First-principles data

Crystal & Symmetry & Method & Remark & Result \\
\hline
cubic NiAl(110)/trigonal Si$_{3}$N$_{4}$(10$\bar{1}$0) stack & - & r2SCAN+rVV10 & - & shortest film–substrate distance 1.83 angstrom; interfacial dipole -0.931 eV \\
tetragonal Zr$_{2}$Ni(211)/cubic PtAl(110) stack & - & r2SCAN+rVV10 & - & ideal work of separation 4.01 J/m2; shortest film–substrate distance 2.46 angstrom; ΔΦ (Zr$_{2}$Ni relative to PtAl) -0.876 eV \\
fcc Au(100)/β-YSF(0001) stack, coincidence cell 4 & - & r2SCAN+rVV10 & - & shortest film–substrate distance 2.45 angstrom; interfacial dipole -1.31 eV \\
Ga$_{0.8125}$In$_{0.1875}$Sb/Al$_{0.9375}$In$_{0.0625}$Sb heterojunction on InAs(001) & - & HSE06 + SOC & - & conduction band offset (Al0.9375In0.0625Sb relative to Ga0.8125In0.1875Sb) 0.474 eV; valence band offset (Ga0.8125In0.1875Sb relative to Al0.9375In0.0625Sb) 0.453 eV; calculated energy gap of Ga0.8125In0.1875Sb 0.439 eV; calculated energy gap of Al0.9375In0.0625Sb 1.37 eV \\
trigonal HfS$_{2}$(0001)/cubic Ge(111) stack & - & r2SCAN+rVV10 & - & ideal work of separation 0.555 J/m2; shortest film–substrate distance 2.62 angstrom; interfacial dipole 0.613 eV \\
Cu(111) on a bixbyite-structured In$_{2}$O$_{3}$(110) substrate & - & r2SCAN+rVV10 & this method failed a lab check: a work of adhesion's change between two substrates & ideal work of separation 1.53 J/m2; work of adhesion W$_{ad}$ (at most 2γ_metal) 1.53 J/m2; θ$_{c}$ 99.9 deg \\
Ga$_{0.3125}$Al$_{0.6875}$P/Ga$_{0.5625}$Al$_{0.4375}$P heterojunction on GaP(110) & - & HSE06 + SOC & - & conduction band offset (Ga0.5625Al0.4375P relative to Ga0.3125Al0.6875P) 0.148 eV; valence band offset (Ga0.3125Al0.6875P relative to Ga0.5625Al0.4375P) -0.141 eV; calculated energy gap of Ga0.3125Al0.6875P 2.19 eV; calculated energy gap of Ga0.5625Al0.4375P 2.20 eV \\
trigonal Ho$_{2}$O$_{2}$Se(0001)/rock-salt KH(100) stack & - & r2SCAN+rVV10 & - & ideal work of separation 0.418 J/m2; shortest film–substrate distance 2.25 angstrom; interfacial dipole 1.48 eV \\
bcc Li(100)/cubic YSb(100) stack & - & r2SCAN+rVV10 & - & ideal work of separation 1.06 J/m2; shortest film–substrate distance 2.67 angstrom; ΔΦ (Li relative to YSb) -1.02 eV \\
Fm-3m Na2S(111) on P42/mnm MgF2(101), fit 3 & - & r2SCAN+rVV10 & - & ideal work of separation 0.310 J/m2; shortest film–substrate distance 2.26 angstrom; interfacial dipole -0.514 eV \\
Al$_{0.4375}$Ga$_{0.5625}$As$_{0.625}$Sb$_{0.375}$/In$_{0.125}$Ga$_{0.875}$As$_{0.625}$Sb$_{0.375}$ heterojunction on InP(001) & - & HSE06 + SOC & - & conduction band offset (In$_{0.125}$Ga$_{0.875}$As$_{0.625}$Sb$_{0.375}$ relative to Al$_{0.4375}$Ga$_{0.5625}$As$_{0.625}$Sb$_{0.375}$) -0.475 eV; valence band offset (Al$_{0.4375}$Ga$_{0.5625}$As$_{0.625}$Sb$_{0.375}$ relative to In$_{0.125}$Ga$_{0.875}$As$_{0.625}$Sb$_{0.375}$) -0.202 eV; calculated energy gap of Al$_{0.4375}$Ga$_{0.5625}$As$_{0.625}$Sb$_{0.375}$ 1.27 eV; calculated energy gap of In$_{0.125}$Ga$_{0.875}$As$_{0.625}$Sb$_{0.375}$ 0.596 eV \\
GaSb$_{0.25}$As$_{0.75}$/In$_{0.125}$Al$_{0.625}$Ga$_{0.25}$As heterojunction on GaAs(001) & - & HSE06 + SOC & - & conduction band offset (In0.125Al0.625Ga0.25As relative to GaSb0.25As0.75) 0.233 eV; valence band offset (GaSb0.25As0.75 relative to In0.125Al0.625Ga0.25As) 0.679 eV; calculated energy gap of GaSb0.25As0.75 0.941 eV; calculated energy gap of In$_{0.125}$Al$_{0.625}$Ga$_{0.25}$As 1.85 eV \\
cubic CdS(110)/tetragonal Cu$_{2}$HgSiTe$_{4}$(001) heterointerface & - & r2SCAN+rVV10 with HSE06 band edges & - & valence band offset (CdS relative to Cu$_{2}$HgSiTe$_{4}$) -1.62 eV; conduction band offset (CdS relative to Cu$_{2}$HgSiTe$_{4}$) -0.201 eV \\
AlB2-type YSi$_{2}$(10$\bar{1}$0)/fcc Al(100) stack, coincidence cell 2 & - & r2SCAN+rVV10 & - & ideal work of separation 2.21 J/m2; shortest film–substrate distance 2.60 angstrom; ΔΦ (YSi$_{2}$ relative to Al) 0.242 eV \\
L12 CuAu$_{3}$(110)/orthorhombic AlInN$_{2}$(100) [wurtzite (11-20)] Schottky contact & - & r2SCAN+rVV10 with HSE06 band edges & this method failed a lab check: a barrier's change between two metals on one substrate & Schottky barrier to the conduction band 1.14 eV; Schottky barrier to the valence band 1.37 eV \\
Sr3Lu4O9 & R32 & r2SCAN & - & ΔE$_{f}$ -3.5 eV atom⁻¹ \\
Ga$_{0.4375}$In$_{0.5625}$As/In$_{0.75}$Al$_{0.25}$As$_{0.9375}$Sb$_{0.0625}$ heterojunction on InAs(001) & - & HSE06 + SOC & - & conduction band offset (In0.75Al0.25As0.9375Sb0.0625 relative to Ga0.4375In0.5625As) 0.246 eV; valence band offset (Ga0.4375In0.5625As relative to In0.75Al0.25As0.9375Sb0.0625) 0.165 eV; calculated energy gap of Ga0.4375In0.5625As 0.208 eV; calculated energy gap of In$_{0.75}$Al$_{0.25}$As$_{0.9375}$Sb$_{0.0625}$ 0.619 eV \\
Mg(0001) on a KBr(001) substrate & - & r2SCAN+rVV10 & this method failed a lab check: a work of adhesion's change between two substrates & ideal work of separation 0.200 J/m2; work of adhesion W$_{ad}$ (at most 2γ_metal) 0.203 J/m2; θ$_{c}$ 134 deg \\
Pt with Cu in solid solution (650 K) & - & r2SCAN & - & ΔG$_{seg}$ at grain boundaries 0.100 eV; segregation energy at the most favorable site -0.037 eV; solute misfit volume -3.27 Å^3 \\
monolayer ZrS$_{3}$/Al(100) interface & - & r2SCAN+rVV10 with HSE06 band edges & this method failed a lab check: a barrier's change between two contacts, against spectra & Schottky barrier to the conduction band 0.123 eV; Schottky barrier to the valence band 1.90 eV \\
cubic PrB$_{6}$(111)/trigonal La$_{2}$O$_{2}$S(0001) stack & - & r2SCAN+rVV10 & this method failed a lab check: work of separation & ideal work of separation 0.955 J/m2 \\
Im-3m Mo(100) on I-42d CuAlTe2(001) & - & r2SCAN+rVV10 with HSE06 band edges & this method failed a lab check: a barrier's change between two metals on one substrate & Schottky barrier to the conduction band 1.79 eV; Schottky barrier to the valence band 0.320 eV \\
bcc Na(110)/tetragonal AlGaAs$_{2}$(100) [zincblende (110)] stack & - & r2SCAN+rVV10 & - & shortest film–substrate distance 2.86 angstrom; interfacial dipole -1.59 eV \\
amorphous LaNbO4 on 4H-SiC & - & r2SCAN with hybrid band edges & a learned potential made the glass & valence band offset (4H-SiC relative to LaNbO$_{4}$) 2.35 eV \\